ZrB (zirconium monoboride) (R-3m) by r2SCAN meta-GGA => shear strain γ at the maximum of the stress–strain curve 8 %, ideal shear strength on the (001) plane along the a axis 1.86 GPa